First-principles data

Ge13Si3 [Cm], -1% uniaxial strain along [010] by PBE -> length of lattice vector a 26.48 Å, b 4.001 Å, unit-cell edge length c 6.999 Å, mass density 4.625 g cm⁻³, nearest-neighbor distance averaged over all atoms 2.454 Å, minimum distance from Si to its nearest neighbors 2.431 Å
GaIn3PSb3 [Pmm2] by PBE -> E_form -0.11 eV/atom